{"formula": "Ni(111) with an adatom", "case": "added Ni atom (originally bonded to 3 Ni) carrying 1 hfac, 1.30 nm² cell", "xc": "r2SCAN+rVV10", "Bader charge on Ni [e]": 0.65, "overall QTAIM (Bader) charge of the ligands [e]": -1.52, "outward relaxation of the Ni atom [Å]": -0.02, "shortest bond length between the Ni atom and the surface [Å]": 2.20, "number of bonds anchoring the nickel atom to the surface that remain": 3}